Simulation summary

ZnInGaO4 in R3m, #160, interstitial Mg atom (Mg_{i}), ordered host, defect in charge state +2 | PBEsol | on-site IFC of Mg (softest axis) 8.9 eV/Å² | middle eigenvalue of the on-site force-constant matrix of Mg 11.9 eV/Å² | on-site spring constant k_max of magnesium in the direction of greatest stiffness 11.9 eV/Å²